DFT results

rhombohedral Ge₇S₃Se₄ [No. 160], R3m-type order, 14% pairs of dissimilar atoms
functional: DFT-PBEsol
energy relative to the R3m ordering with 29% unlike pairs: 0.109 meV atom⁻¹